{"compound": "a-InGaZnO₄ (low density, 4.75 g/cc)", "system": "Zn atom (neighbours O at 1.94, 1.95, 1.95 and 2.01 Å; nearest metal In at 2.95 Å), defect-free, quenched sample 7", "method": "r2SCAN meta-GGA", "remark": "not checked against measurements; a learned potential made the glass", "Zn 1s BE shift (initial state only) vs. mean Zn BE of the defect-free film [eV]": -0.53}